DFT results

At the PBEsol ΔSCF on r2SCAN+rVV10 geometries level, a surface Mg atom (bonded to 5 O, and to N of the adsorbate; 0.2 Å above the adsorbate-free surface's top heavy atom; one of 3 alike) beside intact adsorbed Ti(NMe2)4 on clean (100) surface of MgO (coverage 0.71 per nm²) (remark: its lab check passed, but had no case like this) shows a core-level Mg 2p3/2 binding-energy shift (relative to the substrate's own line) of 0.34 eV.
According to LC-ωPBE-D3(BJ)/SMD//B3LYP-D4 with no outer waters and a literature proton hydration energy, the dissociation of aqueous [Mn(OH)2(H2O)3] into [Mn(OH)3(H2O)]⁻, H⁺ and H2O (remark: the same calculation in ωB97M-V/SMD missed its lab check; the method's mean absolute error on like measurements is 4.1 log units) has a pKa at 25 °C of 13.5.
At the r2SCAN+rVV10 level, the reaction O-H* + Hf(NMe2)4 → O-Hf(NMe2)3* + HNMe2 (first ligand exchange) on TiN(111), with a full layer of O in the places of the next N, and H on one O in three (0.93 nm² cell) (remark: not checked against measurements; includes a rearrangement after desorption; other bonds change too) shows a desorption energy of the gaseous product of -0.15 eV.
According to HSE06 + one-dimensional multiphonon theory, the C interstitial in monoclinic HfO2 (net spin 1 μB at charge -1 and 0 μB at charge -2, in a metastable form at charge -1) (remark: one charge is never the lowest (negative U); depends on where the coupling is taken; such values missed their lab check badly, and real capture can be far faster) has a direct multiphonon capture cross-section at 300 K (electron capture at charge -1) of 5.9e-20 cm², a direct multiphonon capture cross-section at 150 K (electron capture at charge -1) of 2.4e-21 cm², a direct multiphonon capture cross-section at 450 K (electron capture at charge -1) of 5e-19 cm², a direct multiphonon capture coefficient at 300 K (electron capture at charge -1) of 5.5e-13 cm³/s and an activation energy of the capture cross-section near 300 K (electron capture at charge -1) of 0.13 eV.
At the r2SCAN+rVV10 level, the reaction HfCp(NMe2)3 → C11H22HfN3* + H* (by C-H scission; HfCp(NMe2)3 = (cyclopentadienyl)tris(dimethylamido)hafnium) at a full inhibitor layer of 1-hexyne (bound by BuCCH → C6H9* + ½ H2; 6.3 per nm²), less one molecule per cell, on bare (0001) face of ruthenium (1.57 nm² cell) (remark: not checked against measurements; from a constrained structure, not a true saddle) shows a transition-state energy (relative to the separated reactants) of 4.30 eV, an activation barrier (from the adsorbed state) of 4.90 eV and a shift of the transition-state energy by the inhibitor (inhibited less uninhibited surface, each at its best site) of 7.36 eV.
According to transition-state theory on r2SCAN+rVV10 (no better than guessing on published processes), the initial uptake of tricarbonyl(trimethylenemethane)ruthenium with no inhibitor on bare Ru(0001) versus 4H-SiC(0001), with one OH on each top Si atom (precursor at 10 Pa) (remark: this method missed its lab check on sticking probabilities; first steps on ideal surfaces, not a film's selectivity; this approach missed its lab check on selectivity; uptake on Ru(0001) may be too high; uptake on hydroxylated SiC may be too high) has a log10 of the uptake rate on Ru(0001) over that on hydroxylated SiC (150 °C) of 21.2, a log10 of the uptake rate on Ru(0001) over that on hydroxylated SiC (250 °C) of 17.8 and a log10 of the uptake rate on Ru(0001) over that on hydroxylated SiC (350 °C) of 15.6.
According to transition-state theory on ωB97M-V//r2SCAN+rVV10, the reaction [C7H5O2]* + Ru(EtCp)2 → EtCp* + [C7H5O2]Ru(EtCp) (Ru(EtCp)2 = bis(ethylcyclopentadienyl)ruthenium) at a full inhibitor layer of benzoic acid (bound by PhCOOH + OH* → C7H5O2* + H2O; 0.7 per nm²) on methylated a-SiO2 representing SiOCH, with surface densities of 2.8 nm⁻² for Si-CH3 and 1.4 nm⁻² for OH (1.45 nm² cell, gas at 10 Pa) (remark: not checked against measurements; a higher saddle may lie on the way; from a constrained structure, not a true saddle; one patch of a glass that a learned potential made; the slab may have a lower form; with estimated vibrations) has a log10 of the rate constant of the reaction from the adsorbed state in s⁻¹ (250 °C) of -26.7.
At the DFT-r2SCAN level, an H atom (neighbours In at 1.79 Å (which has 4 O), In at 2.39 Å (5 O); nearest O at 2.62 and 2.63 Å) at an O vacancy holding one H (charge +1; as H on metal; the missing O was bonded to 4 In; nearest metals In at 2.0 Å, In at 2.3 Å, In at 2.6 Å, In at 2.6 Å and In at 3.5 Å) in amorphous In-Ga-Zn-O (In:Ga:Zn = 4:1:1) (remark: such values missed their lab check, which had only other elements; a learned potential made the glass) shows a quadrupole coupling C_Q of ²H of 0.054 MHz and a field-gradient asymmetry η of 0.09.
According to DFT-r2SCAN, an extra Ir atom in amorphous TaN (relaxed from the largest voids, mean over sites) (remark: this method missed its lab check; a learned potential made the glass; other atoms move most in some hops; the glass settled further at some sites; single hops understate the barrier to diffusion) has a barrier of the easiest single hop of 1.82 eV and a solution energy at the easiest hop's saddle (against bulk Ir) of 2.45 eV.
At the r2SCAN ΔSCF on r2SCAN+rVV10 geometries level, a C atom (in C8H10O2Ru; bonded to 2 H, C and Ru; one of 2 alike) of reacted tricarbonyl(2,3-dimethylbutadiene)ruthenium (split into C8H10O2Ru (on W) and CO (on W)) on adsorbate-free W (110) facet (coverage 0.88 per nm²) (remark: not checked against measurements; other products may be lower; a charge-transfer final state, so the main line may lie higher) shows a core-level C 1s binding-energy shift (relative to C bonded to 2 H, C and Ru in gaseous Ru(dmbd)(CO)3, after adding the adsorbate-free surface's work function) of -1.20 eV and a final-state (screening) part of the C 1s shift (relative to C bonded to 2 H, C and Ru in gaseous Ru(dmbd)(CO)3, after adding the adsorbate-free surface's work function) of -1.96 eV.
According to optB88-vdW//rev-vdW-DF2, the dissociation of adsorbed SiH3N(CH3)2 into adsorbed N(CH3)2 and SiH3 on the Si-terminated TaSi2(10-12) surface (remark: not checked against measurements) has a reaction energy (each species adsorbed separately) of -0.37 eV.
According to r2SCAN+rVV10, one Hf atom on free-standing monolayer h-BN with a divacancy (remark: not checked against measurements; leaving the opening costs more) has a barrier to pass through the sheet from where it lands of 1.10 eV.
At the CCSD(T)//ωB97X-D3(BJ) level, the dissociative (e,2e) reaction of gas-phase SO(OH) leading to neutral S(OH) and the O⁺ ion (remark: not checked against measurements) shows a thermochemical threshold energy at 0 K of 18.38 eV.
According to DFT-PBEsol, Pca2₁ HfO2 with 6.25% Y on cation sites, compensated by vacancies on 1.56% of O sites ((111) film at +2% biaxial strain, one quasi-random Hf30Y2O63 cell, single domain, axis 1 the long one and 3 along the polarization as counted from fluorite) (remark: not checked against measurements) has an elastic constant C11 of 292 GPa, an elastic constant C22 of 361 GPa, an elastic constant C33 of 362 GPa, an elastic constant C23 of 111 GPa, an elastic constant C13 of 81 GPa and an elastic constant C12 of 107 GPa.
According to harmonic transition-state theory on r2SCAN+rVV10//rev-vdW-DF2, CHNH* dissociation into HCN* + H* on ScSi(010) (Sc/Si termination, c < a < b setting) (remark: the same calculation in rev-vdW-DF2 missed its lab check on barriers) has a log10 of the forward rate constant in s⁻¹ (200 °C) of -2.3, a log10 of the forward rate constant in s⁻¹ (300 °C) of 0.5, a log10 of the forward rate constant in s⁻¹ (400 °C) of 2.4 and a log10 of the backward rate constant in s⁻¹ (300 °C, per site at unit coverages) of -0.4.
At the r2SCAN+rVV10 level, Hf0.5Zr0.5O2, polar orthorhombic Pca21 structure, O sublattice 3.12% vacant with no charge compensation (stress-free, one quasi-random Hf16Zr16O62 cell, lowest unconstrained path found for polarization reversal in 32 formula units) shows a volume per cation site (at the transition state) of 33.01 Å³ and a theoretical band gap (at the transition state) of 1.94 eV.
At the HSE06 on r2SCAN+rVV10 geometries level, wz-GaN with a cation-site B concentration of 25% (stress-free, one quasi-random Ga36B12N48 cell, uniform polarization reversal through the layered hexagonal structure) shows a theoretical band gap (at the transition state) of 3.42 eV.
At the scalar-relativistic MP2 level, a free pair of neutral scandium and barium atoms (lowest electronic state found, relative to the separate atoms) (remark: not checked against measurements) shows an interaction energy (1.5 Å apart) of 29.32 eV, an interaction energy (1.6 Å apart) of 20.33 eV, an interaction energy (1.8 Å apart) of 9.932 eV and an interaction energy (2.6 Å apart) of 1.508 eV.
According to optB88-vdW//rev-vdW-DF2, SiF2 adsorbed on Si-terminated Mo3Si(110) (remark: the same calculation in rev-vdW-DF2 missed its lab check) has an adsorption energy (negative if bound) of -1.92 eV and a formation energy (against HF(g), SiH4(g) and H2(g)) of -3.12 eV.
At the rev-vdW-DF2 level, Cl/t-WSi2(112) adlayer system with atomic Cl on the Si termination (1.24 nm² cell) (remark: not checked against measurements) shows a mean formation energy per adsorbate (0.8 per nm², against Cl2(g)) of -2.40 eV, a mean formation energy per adsorbate (3.2 per nm², against Cl2(g)) of -2.35 eV and a mean formation energy per adsorbate (4.8 per nm², against Cl2(g)) of -2.30 eV.
According to B3LYP-D4/C-PCM, the transition state in the aqueous cleavage of the B-O bond of [BF3-OH]⁻ by HF (3 further explicit waters, etchant at 1 mol/L, direct path with no adduct; at this point: B-F forms and B-O breaks) has a B-O distance (bond to the leaving group) of 2.259 Å, a magnitude of the imaginary frequency of 236 cm-1, a B-F distance (forming bond) of 2.431 Å and an angle between the forming bond and the bond to the leaving group of 179 degrees.
At the ωB97M-V//ωB97X-D3(BJ) level, the gas-phase dissociation HfCp2Br⁻ → HfCpBr + Cp⁻ (remark: not checked against measurements; a ground state's spin is unsure; spin-contaminated) shows a dissociation energy at 0 K of 3.24 eV.
According to DFT-r2SCAN, the (21-31) boundary between twin-related grains of WC-type MoP has a shortest Mo-Mo distance of 2.57 Å, a shortest Mo-P distance of 2.40 Å and a shortest P-P distance of 2.58 Å.
According to RPBE//rev-vdW-DF2, CH3CHO adsorbed on the Mo (110) facet (remark: the same calculation in rev-vdW-DF2 missed its lab check) has an adsorption energy (negative if bound) of -1.13 eV and a formation energy (against CH4(g), H2O(g) and H2(g)) of 1.57 eV.